Simulation summary

crystal & space group & method & remark & result \\
\hline
NiZrF$_{7}$ & P2$_{1}$ & r²SCAN+U+rVV10 & - & largest atomic moment 2.22 μB; magnetisation 0.00 T; lead of parallel spins over the best other order -1 meV per magnetic atom \\
CsLiMg$_{3}$Co$_{8}$Si$_{16}$O$_{40}$F$_{8}$ & C2/m & r²SCAN+U+rVV10 & the magnetic order is undecided & largest atomic moment 2.63 μB; magnetisation 0.29 T; lead of parallel spins over the best other order 0.0 meV per magnetic atom \\
AlMo7O12 & R-3 & r²SCAN+U & - & largest atomic moment 1.77 μB; magnetisation 0.00 T; lead of parallel spins over the best other order -255 meV per magnetic atom \\
NbCo$_{2}$ & I4/mmm & r²SCAN+rVV10 & - & largest atomic moment 1.69 μB; magnetisation 0.00 T; size of the spin polarisation at Fermi level 0.00 %; lead of parallel spins over the best other order -8 meV per magnetic atom \\
Ti$_{3}$NbGe$_{2}$ & Pmc2$_{1}$ & r2SCAN & - & largest atomic moment 0.67 μB; magnetisation 0.21 T; size of the spin polarisation at Fermi level 5 %; lead of parallel spins over the best other order 8 meV per magnetic atom \\
Mn$_{2}$TiO$_{7}$ & C222$_{1}$ & r2SCAN & - & largest atomic moment 2.11 μB; magnetisation 0.21 T; lead of parallel spins over the best other order -106 meV per magnetic atom \\
Nb$_{2}$VO$_{5}$ & Pca2$_{1}$ & r²SCAN+U & - & largest atomic moment 2.11 μB; lead of parallel spins over the best other order -51 meV per magnetic atom \\
VCu$_{2}$Zn & Pmma & r2SCAN & - & largest atomic moment 1.79 μB; magnetisation 0.00 T; size of the spin polarisation at Fermi level 0.00 %; lead of parallel spins over the best other order -190 meV per magnetic atom \\
WMo$_{2}$N$_{3}$ & P$\bar{3}$1m & r2SCAN & - & largest atomic moment 1.09 μB; magnetisation 0.00 T; size of the spin polarisation at Fermi level 0.00 %; lead of parallel spins over the best other order -94 meV per magnetic atom \\
ZrV$_{2}$O$_{6}$ & Pbcn & r²SCAN+U & the magnetic order is undecided & largest atomic moment 0.80 μB; magnetisation 0.25 T; lead of parallel spins over the best other order 1 meV per magnetic atom \\
Ti$_{2}$MoCr & Pmma & r2SCAN & - & largest atomic moment 2.96 μB; magnetisation 0.00 T; size of the spin polarisation at Fermi level 0.00 % \\
SrMgFe$_{2}$ & I4/mmm & r2SCAN & - & largest atomic moment 2.87 μB; magnetisation 0.00 T; size of the spin polarisation at Fermi level 0.00 %; lead of parallel spins over the best other order -9 meV per magnetic atom \\